- tetragonal NbPt6In (space group P4/mmm, no. 123), neutral C_i center, 32 atoms per supercell: r2SCAN+SOC average DOS within approximately ±0.4 eV of the Fermi level 0.566 states/eV per atom
- Mg2Cd2Hg4TeSe7 (space group I4mm): mBEEF average DOS within approximately ±0.4 eV of the Fermi level 0.330 states/eV per atom
- tetragonal MoSn2 (space group I4/mcm, no. 140), neutral V_Mo center, 24 atoms per supercell: r2SCAN meta-GGA average DOS within approximately ±0.4 eV of the Fermi level 0.554 states/eV per atom
- orthorhombic ordered Zr0.25Ti0.75N (space group Pmmm, no. 47), Hf_Ti center (site 1 of 2), 1 out of 12: r2SCAN meta-GGA average DOS within approximately ±0.4 eV of the Fermi level 0.388 states/eV per atom
- monoclinic HfZrAs2S2 (space group C2, no. 5): GGA-PBEsol average DOS within approximately ±0.4 eV of the Fermi level 0.187 states/eV per atom
- TaIr2 (space group Pnma), Ti substituting for Ta, 1 in 8: HISS average DOS within approximately ±0.4 eV of the Fermi level 0.327 states/eV per atom
- hexagonal Zr5Pb3Sb (space group P63/mcm, no. 193), neutral Zr_Pb center, 36 atoms per supercell: BEEF-vdW average DOS within approximately ±0.4 eV of the Fermi level 0.643 states/eV per atom
- trigonal ScMnGe (space group P31m, no. 157), neutral Sc_Mn center, 27 atoms per supercell: r2SCAN meta-GGA average DOS within approximately ±0.4 eV of the Fermi level 0.616 states/eV per atom, spin polarisation in the vicinity of the Fermi level -40.23 %, total spin magnetic moment of the cell 26.9 μB, maximum site-projected spin moment 3.772 μB
- cubic PdPS (space group P213, no. 198), neutral V_S center, 24 atoms per supercell: DFT-LDA average DOS within approximately ±0.4 eV of the Fermi level 0.442 states/eV per atom
- tetragonal La2Ni3P4 (space group P-4m2, no. 115), Co_Ni center (site 3 of 3), 1 out of 12: DFT-LDA average DOS within approximately ±0.4 eV of the Fermi level 0.455 states/eV per atom
- trigonal Hf5ZrC4N2 (space group P3m1, no. 156): HISS average DOS within approximately ±0.4 eV of the Fermi level 0.125 states/eV per atom
- monoclinic In3Al5P6Sb2 (space group Cm, no. 8), neutral Cu_i center, 48 atoms per supercell: r2SCAN+SOC (remark: doubtful: a label or description may not fit the structure that was computed) average DOS within approximately ±0.4 eV of the Fermi level 0.065 states/eV per atom